First-principles data

NbTi3Si2Ge2 [Pmmm, no. 47], external pressure of 16 GPa by PET-OMat-S (machine-learned potential) → mean atomic volume 14.2 Å³ per atom
In2AsP [P-4m2, no. 115] by PET-OMat-S+D3(BJ) (machine-learned potential) → mean atomic volume 27.0 Å³ per atom
In2AsSb [R3m, no. 160] by PBE → mean atomic volume 33.0 Å³ per atom
BiSrNO2 [I4/mcm, no. 140], external pressure of 2.5 GPa by PET-OMAD-S (machine-learned potential) → mean atomic volume 14.5 Å³ per atom